Simulation summary

compound & symmetry & system & theory & ħω_min of the three Br normal modes (frozen host) [meV] & ħω_2 of Br in the frozen host (ω1 ≤ ω2 ≤ ω3) [meV] & highest Br vibrational frequency ħω in the rigid-lattice approximation [meV] \\
\hline
TaC & Fm-3m & one Br atom captured by the C monovacancy, bromine with 6 Ta and 12 C in its coordination shell & r²SCAN & 30 & 30 & 30 \\